Simulation summary

| Compound | Case | Theory | Remark | Result |
|---|---|---|---|---|
| reaction Ti(CH3CH(CH3)O)4* → Ti(CH3CH(CH3)O)3(CH3C(CH3)O)* + H* on Si/Ti-terminated C54-TiSi2(131) (axes a < b < c) | - | RPBE//rev-vdW-DF2 | - | activation barrier from the adsorbed reactant 1.54 eV; energy of the transition state relative to the gas-phase reactant 0.49 eV |
| SiH₃N(CH₃)₂* → N(CH₃)₂* + SiH₃* on tetragonal MoSi₂(112) (Si-terminated) with 16.9 Si/nm² preadsorbed | 1.24 nm² of surface per periodic cell | RPBE//rev-vdW-DF2 | the surface itself rearranges; the layer has a lower arrangement that the search missed; the layer rearranges into a lower form than its reference | activation barrier from the adsorbed reactant 0.54 eV |
| reaction PtO(Cp)* → Pt(Cp)* + O* on Pt(111) | - | RPBE//rev-vdW-DF2 | an adsorbate's ring lies on the surface, and has nearly left its metal | activation barrier from the adsorbed reactant 0.24 eV |
| reaction Al(CH3)3* → Al(CH3)2* + CH3* on Al-terminated RuAl(100) precovered with 1.2 (EtCp) per nm² | 1.61 nm² of surface per periodic cell | r2SCAN+rVV10//rev-vdW-DF2 | the same calculation in rev-vdW-DF2 missed its lab check on clean surfaces' barriers; the barrier may be too high, as the path starts above the reactants' lowest state; the saddle has no imaginary mode on a rigid slab; the layer rearranges into a higher form than its reference, and a lower one may exist; the search may have missed a lower arrangement of the layer | activation barrier from the adsorbed reactant 0.73 eV; energy of the transition state relative to the gas-phase reactant -0.73 eV |
| reaction H2* → 2 H* on Mo(110) precovered with 1.7 PhMe per nm² | 1.75 nm² of surface per periodic cell | rev-vdW-DF2 | this method missed its lab check on clean surfaces' barriers; the search may have missed a lower arrangement of the layer | activation barrier from the adsorbed reactant 0.03 eV; reverse activation barrier from the separately adsorbed products 1.13 eV; energy of the transition state relative to the gas-phase reactant -0.32 eV |
| CH₃CH(CH₃)OH* → CH₃CH(CH₂)OH* + H* on Ir(111) precovered with 7.8 CO/nm² | 1.03 nm² of surface per periodic cell | rev-vdW-DF2 | this method missed its lab check on clean surfaces' barriers; the layer rearranges into a higher form than its reference, and a lower one may exist | activation barrier from the adsorbed reactant 1.03 eV; energy of the transition state relative to the gas-phase reactant 0.52 eV; energy of the transition state less that on the clean surface, both relative to the gas 0.72 eV |
| surface reaction CH₃CH₂I* → CH₃CHI* + H* over Rh(111) at a Me-amd coverage of 2.5 per nm² | 1.57 nm² cell, Me-amd: N,N'-dimethylacetamidinate | r2SCAN+rVV10//rev-vdW-DF2 | the same calculation in rev-vdW-DF2 missed its lab check on clean surfaces' barriers; the barrier may be too high, as the path starts above the reactants' lowest state; the slab's lower magnetic state isn't used | activation barrier from the adsorbed reactant 1.00 eV; reverse activation barrier from the separately adsorbed products 0.69 eV |
| reaction Co(iPr-amd)2* → Co(iPr-amd)* + iPr-amd* on Co/Si-terminated CoSi(100) precovered with 14.1 Si per nm² | 1.56 nm² cell, iPr-amd: N,N'-diisopropylacetamidinate | r2SCAN+rVV10//rev-vdW-DF2 | the same calculation in rev-vdW-DF2 missed its lab check on clean surfaces' barriers; the barrier may be far too high, as the path may not begin at the reactant's lowest pose; the energy of spin polarization is rev-vdW-DF2's; the path may rise further; only an estimate, as no saddle converged; the slab's lower magnetic state isn't used; may be off by tenths of an eV, from the treatment of spin; may be bound too weakly, as this method favours another spin | activation barrier from the adsorbed reactant 0.76 eV |
| CH₃NCH(a) → CH₃N(a) + CH(a), CoSi₂(110), Co/Si termination | - | r2SCAN+rVV10//rev-vdW-DF2 | the same calculation in rev-vdW-DF2 missed its lab check | activation barrier from the adsorbed reactant 1.02 eV |
| adsorbed CH₃C(C)CH → adsorbed CH₂C(C)CH + adsorbed H on θ-CuAl₂(101) with Al/Cu termination | - | RPBE//rev-vdW-DF2 | - | activation barrier from the adsorbed reactant 1.54 eV |
| dissociation of adsorbed RhCl(CO)₂ into adsorbed Rh(CO)₂ and adsorbed Cl on the Si-terminated (011) surface of MnP-type RhSi (b < a < c setting) precovered with 7.6 I per nm² | 1.58 nm² of surface per periodic cell | RPBE//rev-vdW-DF2 | the saddle is mainly another motion than the bond's breaking | activation barrier from the adsorbed reactant 1.49 eV |
| reaction IrCl(CO)3* → IrCl(CO)2* + CO* on Si-terminated IrSi(011) (axes b < a < c) precovered with 3.8 N(CH3)2 per nm² | 1.57 nm² of surface per periodic cell | r2SCAN+rVV10//rev-vdW-DF2 | the same calculation in rev-vdW-DF2 missed its lab check on clean surfaces' barriers; it may split as it lands; the saddle has no imaginary mode on a rigid slab; the top lies below the separated reactants or products | activation barrier from the adsorbed reactant -0.01 eV |
| elementary step CpAl(N(CH₃)₂)2* → CpAl(N(CH₃)₂)* + N(CH₃)₂* over RhAl(110) with mixed Al/Rh termination | - | RPBE//rev-vdW-DF2 | an adsorbate's ring lies on the surface, and has nearly left its metal | activation barrier from the adsorbed reactant 0.28 eV |
| Si₃H₈(ads) → SiH₃SiH₂(ads) + SiH₃(ads) on NiSi₂(111) (Si termination, Si precoverage 15.6 nm⁻²) | 1.15 nm² of surface per periodic cell | r2SCAN+rVV10//rev-vdW-DF2 | the same calculation in rev-vdW-DF2 missed its lab check on clean surfaces' barriers | activation barrier from the adsorbed reactant 1.09 eV; energy of the transition state relative to the gas-phase reactant 0.64 eV; energy of the transition state less that on the clean surface, both relative to the gas 0.28 eV |
| the reaction SiClN(CH3)2* → N(CH3)2* + SiCl* on Si/Ti-terminated Ti5Si3(0001) | - | rev-vdW-DF2 | this method missed its lab check; the program warned about an electronic state | activation barrier from the adsorbed reactant 1.24 eV |
| decomposition of adsorbed Ru(CH₃)(CO)₂ to adsorbed Ru(CO)₂ and adsorbed CH₃ on the Ru(0001) surface | - | rev-vdW-DF2 | this method missed its lab check; a ligand is bound by another atom than usual | activation barrier from the adsorbed reactant 0.29 eV |
| reaction Al(acac)Cl* → AlCl* + acac* on Al/Cu-terminated η2-CuAl(001) (axes b < c < a) | acac: acetylacetonate | r2SCAN+rVV10//rev-vdW-DF2 | the same calculation in rev-vdW-DF2 missed its lab check | activation barrier from the adsorbed reactant 1.93 eV |
| reaction AlH3(N(CH3)3)* → AlH3* + N(CH3)3* on Al-terminated Al3Ta(110) precovered with 15.1 F per nm² | 1.4 nm² of surface per periodic cell | rev-vdW-DF2 | this method missed its lab check on clean surfaces' barriers; the surface itself rearranges; the layer rearranges into a lower form than its reference; an adsorbed state may be short-lived; the layer has a lower arrangement that the search missed; counts from the reactant's rearranged layer; the top may be too high, as its layer is in a higher form than the reactant's; the search may have missed a lower arrangement of the layer; may include a further rebuilding of the surface; only an estimate, as no saddle converged | activation barrier from the adsorbed reactant 0.70 eV |
| the reaction Al(N(CH3)3)* → Al* + N(CH3)3* on Al-terminated D023-ZrAl3(110) | - | r2SCAN+rVV10//rev-vdW-DF2 | the same calculation in rev-vdW-DF2 missed its lab check | activation barrier from the adsorbed reactant 0.57 eV |
| reaction SiH₃Cl* → SiH₂Cl* + H* on Si-terminated Mo₃Si(110) precovered with 3.7 PF₃ per nm² | 1.35 nm² of surface per periodic cell | optB88-vdW//rev-vdW-DF2 | the same calculation in rev-vdW-DF2 missed its lab check on clean surfaces' barriers; the layer rearranges into a higher form than its reference, and a lower one may exist | activation barrier from the adsorbed reactant 0.25 eV; reverse activation barrier from the separately adsorbed products 0.33 eV; energy of the transition state relative to the gas-phase reactant -0.56 eV; energy of the transition state less that on the clean surface, both relative to the gas 0.70 eV |
| SiH₃Cl* → SiH₃* + Cl* over Ni/Si-terminated NiSi(111) carrying 1.9 dmap/nm² | 1.54 nm² cell, dmap: 1-dimethylamino-2-propoxide | optB88-vdW//rev-vdW-DF2 | the same calculation in rev-vdW-DF2 missed its lab check on clean surfaces' barriers; the layer has a lower arrangement that the search missed; the barrier may be too low, as DFT didn't follow the whole path | activation barrier from the adsorbed reactant 0.12 eV; reverse activation barrier from the separately adsorbed products 1.20 eV; energy of the transition state relative to the gas-phase reactant -0.57 eV |
| the reaction MoI* → Mo* + I* on Si-terminated Mo5Si3(110) | - | optB88-vdW//rev-vdW-DF2 | the same calculation in rev-vdW-DF2 missed its lab check | activation barrier from the adsorbed reactant 1.16 eV |
| bond scission of adsorbed CHCCH₂O that gives CHCCHO* and H* on cobalt (0001) | - | RPBE//rev-vdW-DF2 | - | activation barrier from the adsorbed reactant 0.62 eV |
| decomposition of AlH(CH₃)₂* to AlH(CH₃)* + CH₃* on Cp-covered Al/Ni-terminated NiAl(110) at 2.4 Cp/nm² | 1.64 nm² of surface per periodic cell | optB88-vdW//rev-vdW-DF2 | the same calculation in rev-vdW-DF2 missed its lab check on clean surfaces' barriers; the layer rearranges into a higher form than its reference, and a lower one may exist; the search may have missed a lower arrangement of the layer | activation barrier from the adsorbed reactant 0.68 eV |